Simulation summary

## InGaZnO4 (IGZO) (P2/m), vacancy–vacancy defect pair (VZn–VZn), Ga and Zn ordered in rows, charge -1, spin 1/2, about C1 symmetry, nucleus: In with 5 O at 2.09 to 2.18 Å, 3.23 Å from the atom with the most spin
HSE06 hybrid DFT results
quadrupole coupling eQVzz/h of ¹¹⁵In: 273 MHz
field-gradient asymmetry η: 0.57
net spin on the atom (in its Voronoi cell): 0.002 electrons